Computed values

r2SCAN meta-GGA gives Sn3CaGeO9 in C2 a CaGe4O9–CaSn4O9 mixing energy (C2 endmembers as reference) of 62.09 meV atom⁻¹.